Simulation summary

[DFT-PBEsol] Pb2ZrGeO6 [No. 38], (100) in-plane biaxial strain of -2.4%: longest Pb–neighbour distance in the first coordination sphere = 2.678 Å, out-of-plane strain normal to (100) = 1.883 %
[DFT-PBE] Pb2TiRuO6 [No. 25]: longest Pb–neighbour distance in the first coordination sphere = 3.077 Å
[DFT-PBEsol] Pb7SnS4Se4 [Cmmm], -1% biaxial strain in the (100) plane: longest Pb–neighbour distance in the first coordination sphere = 3.015 Å, out-of-plane strain normal to (100) = 0.738 %
[DFT-PBE] PZO [No. 38], (001) in-plane biaxial strain of +2%: longest Pb–neighbour distance in the first coordination sphere = 2.710 Å, out-of-plane strain normal to (001) = -1.781 %